{"formula": "BeMgO2", "sg": "I-42d, no. 122", "xc": "DD-r2SCANH", "calculated energy gap [eV]": 8.3}
{"formula": "CdHg4Se4Te", "sg": "Imm2, no. 44", "xc": "optPBE-vdW", "cell volume per atom [Å³/atom]": 32}
{"formula": "B2K4LiNaP4", "sg": "Cm, no. 8", "xc": "SevenNet-l3i5 (machine-learned potential)", "cell volume per atom [Å³/atom]": 27}
{"formula": "Ag7Cu", "sg": "Fm-3m, no. 225", "xc": "GFN1-xTB (tight binding)", "remark": "without LO-TO splitting", "maximum zone-center phonon frequency (no LO-TO splitting) [cm⁻¹]": 177}
{"formula": "Hf2Se8TiZr", "sg": "P2, no. 3", "case": "(100) in-plane biaxial strain of -1.6%", "xc": "r2SCAN+D3(BJ)", "ΔE vs. the undeformed cell [meV per atom]": 6.283, "⟨σ∥⟩ (tension positive) [GPa]": -2.502}
{"formula": "Ca2FeP2Ru3Si2", "sg": "Iba2, no. 45", "xc": "mBEEF", "remark": "doubtful: it includes the strain energy of another functional's geometry", "E − E(C2 ordering) [meV per atom]": -0.058}
{"formula": "ScGaB2O6", "sg": "R-3", "xc": "evGW0@r2SCAN", "calculated energy gap [eV]": 8.1}
{"formula": "fluorite-type AuIn2", "case": "-0.75% axial strain in the [111] direction", "xc": "r2SCAN+SOC", "D(E) averaged from about 0.2 eV below to about 0.2 eV above EF [states/eV per atom]": 0.326, "average vF [10⁵ m/s]": 11.49, "ΔE vs. the undeformed cell [meV per atom]": 0.108, "stress along the uniaxial loading direction (positive for tension) [GPa]": -0.374}
{"formula": "CaCuO2", "sg": "Cmmm, no. 65", "case": "(010) in-plane biaxial strain of +1.5%", "xc": "LDA", "D(E) averaged from about 0.2 eV below to about 0.2 eV above EF [states/eV per atom]": 0.265}
{"formula": "Cr2O", "sg": "Pbcn, no. 60", "case": "same cell size and shape as Cr2N", "xc": "LDA", "D(E) averaged from about 0.4 eV below to about 0.4 eV above EF [states/eV per atom]": 1.117}
{"formula": "HgBe3S3Te", "sg": "R3m", "xc": "PBEsol", "softest optical mode frequency at q = 0 (negative if unstable) [cm⁻¹]": 16.74}
{"formula": "CoCu2", "sg": "P21/m, no. 11", "xc": "SevenNet-l3i5 (machine-learned potential)", "remark": "not the ground state", "compression modulus [GPa]": 201}
{"formula": "ordered W0.25Mo0.75N", "sg": "C2/m, no. 12", "case": "-2% axial strain in the [001] direction", "xc": "PBEsol", "cell volume per atom [Å³/atom]": 10}
{"formula": "In2Al4Sb3As3", "sg": "P3m1", "xc": "PET-OMat-S (machine-learned potential)", "softest optical mode frequency at q = 0 (negative if unstable) [cm⁻¹]": 24.46}
{"formula": "Cu4NiPt", "sg": "Pm, no. 6", "xc": "r2SCAN", "mass per unit volume [g/cm³]": 11.68, "mean NN distance [Å]": 2.516, "lattice parameter along the a axis [Å]": 5.135, "lattice constant b [Å]": 4.218, "c [Å]": 6.778, "lattice angle β of the conventional cell [degrees]": 100.3}
{"formula": "lanthanum ferrite (LaFeO3)", "sg": "R-3c, no. 167", "case": "AFM ↑↑↓↓", "xc": "SOGGA", "magnetization M [Bohr magnetons per atom]": 0.0, "experimental value": "LaFeO3 (orthorhombic perovskite, Pnma): saturation moment per atom = 0.0088 μB (single crystal, in a saturating field, weak ferromagnetic moment of canted antiferromagnet, bulk)"}
{"formula": "C2HgN2Se2", "sg": "C2/m, no. 12", "case": "at 1 gigapascals", "xc": "TM", "calculated smallest direct gap [eV]": 2.143}
{"formula": "cobalt phosphoselenide (CoPSe)", "sg": "P21/c, no. 14", "xc": "HSE06", "shortest P nearest-neighbour distance [Å]": 2.213, "largest P–ligand distance in the first coordination shell [Å]": 2.306}
{"formula": "Ag2SiSSe2", "sg": "Cmc21", "xc": "r2SCAN", "mass per unit volume [g/cm³]": 5.155, "mean NN distance [Å]": 2.333, "lattice parameter along the a axis [Å]": 12.06, "lattice constant b [Å]": 7.237, "c [Å]": 6.407, "mean bond length between the Si site and its 4 nearest neighbours [Å]": 2.230}
{"formula": "Ca4Bi2O", "sg": "I4/mmm", "case": "+1% uniaxial strain along [100]", "xc": "PET-MAD-S 1.6 (machine-learned potential)", "ΔE vs. the undeformed cell [meV per atom]": 0.645, "stress along the uniaxial loading direction (positive for tension) [GPa]": 0.807}
{"formula": "Pt4Sc5Sn", "sg": "P4/mmm, no. 123", "case": "uniaxially strained by +2.4% along [100], zero transverse strain", "xc": "LDA (VWN)", "D(E) averaged from about 0.2 eV below to about 0.2 eV above EF [states/eV per atom]": 0.672}
{"formula": "Ru3Sn4", "sg": "R-3m, no. 166", "xc": "SevenNet-l3i5 (machine-learned potential)", "arithmetic mean of the Voigt and Reuss shear moduli [GPa]": 21.70, "isotropic Young's modulus in the Voigt–Reuss–Hill (VRH) scheme [GPa]": 61.32, "elastic stiffness c11 [GPa]": 150.0, "elastic stiffness c12 [GPa]": 110.8, "elastic stiffness c13 [GPa]": 95.63, "elastic stiffness c33 [GPa]": 151.5}
{"formula": "CO2", "sg": "Pa-3", "xc": "GW (G₀W₀@HSE06)", "calculated energy gap [eV]": 11.2}
{"formula": "Al2CrMnPt4", "sg": "P4/mmm, no. 123", "xc": "r2SCAN", "remark": "not the ground state", "D(E) averaged from about 0.2 eV below to about 0.2 eV above EF [states/eV per atom]": 0.412, "spin polarisation near the Fermi level [%]": 44.53, "arithmetic mean of the Voigt and Reuss shear moduli [GPa]": 81.03, "isotropic Young's modulus in the Voigt–Reuss–Hill (VRH) scheme [GPa]": 213.4, "elastic stiffness c11 [GPa]": 261.1, "elastic stiffness c12 [GPa]": 155.6}